Q: What does rev-vdW-DF2 give for MoCl5 adsorbed on Mo(110) precovered with 14.3 Zn per nm² (1.12 nm² cell) (remark: this method missed its lab check on clean surfaces; an adsorbed state may be short-lived; it may split as it lands)?
A: The shift in adsorption energy vs. the clean surface (positive if weaker) is 3.58 eV.

Task: estimate the rev-vdW-DF2 result for atomic hydrogen on the (10-15) surface of ruthenium precovered with 2.4 ethylcyclopentadienyl groups per square nanometer (cell cross-section 1.69 nm^2) (remark: this method missed its lab check on clean surfaces; the clean surface's cell may differ in width).
Answer: shift in adsorption energy vs. the clean surface (positive if weaker) 0.12 eV

Q: What does RPBE//rev-vdW-DF2 give for Ni(iPr-amd)2 adsorbed on Ni/Si-terminated NiSi(111) precovered with 2.6 H per nm² (1.54 nm² cell, iPr-amd: N,N'-diisopropylacetamidinate) (remark: the same calculation in rev-vdW-DF2 missed its lab check on clean surfaces; the surface itself rearranges; the layer rearranges into a higher form than its reference, and a lower one may exist; it binds differently on the clean surface)?
A: The shift in adsorption energy vs. the clean surface (positive if weaker) is 0.80 eV.

Task: estimate the r2SCAN+rVV10//rev-vdW-DF2 result for Cu(hfac)2 adsorbed on Al-terminated θ-CuAl2(001) precovered with 2.7 C2H5 per nm² (1.83 nm² cell, hfac: hexafluoroacetylacetonate) (remark: the same calculation in rev-vdW-DF2 missed its lab check on clean surfaces; the surface itself rearranges; it may split as it lands; it binds differently on the clean surface).
Answer: shift in adsorption energy vs. the clean surface (positive if weaker) 0.21 eV

Task: estimate the rev-vdW-DF2 result for Rh(cod)Cp adsorbed on Rh(111) precovered with 5.7 NH per nm² (1.57 nm² cell, cod: 1,5-cyclooctadiene) (remark: this method missed its lab check on clean surfaces; it binds differently on the clean surface).
Answer: shift in adsorption energy vs. the clean surface (positive if weaker) 0.50 eV

Task: estimate the rev-vdW-DF2 result for H2 adsorbed on Ir(111) precovered with 2.5 (EtCp) per nm² (1.61 nm² cell) (remark: this method missed its lab check on clean surfaces; it may split as it lands; the clean surface's cell may differ in width).
Answer: shift in adsorption energy vs. the clean surface (positive if weaker) -0.03 eV

Q: What does RPBE//rev-vdW-DF2 give for Ni(acac) adsorbed on Al/Ni-terminated NiAl(110) precovered with 12.8 Al per nm² (0.94 nm² cell, acac: acetylacetonate) (remark: the same calculation in rev-vdW-DF2 missed its lab check on clean surfaces; an adsorbed state may be short-lived; it binds differently on the clean surface)?
A: The shift in adsorption energy vs. the clean surface (positive if weaker) is -1.26 eV.